DFT results

compound & symmetry & system & method & remark & result \\
\hline
BaCuP2O7 & P-1 & Cu 2p core level, reference: copper, in space group 225 & DFT-r2SCAN & Divalent Cu's line probably comes out about 2 eV too low, so even the shift's sign may be wrong & core-level-to-VBM binding energy difference 930.58 eV; BE shift -2.12 eV; initial-state contribution to the binding energy shift -1.02 eV; core-level shift due to final-state effects -1.10 eV \\
C₉H₁₅GdO₁₂ & Cc, #9 & Gd 3d5/2 photoelectron line & DFT-HSE06 & - & core-level-to-VBM binding energy difference 1181.05 eV \\